First-principles data

Compound & Case & Functional & Shortest bond from adsorbate C to surface Al [Å] & Longest C-C bond length within the adsorbate [Å] \\
\hline
cod adsorbed on Al-terminated θ-CuAl2(001) & cod: 1,5-cyclooctadiene & rev-vdW-DF2 & 2.03 & 1.55 \\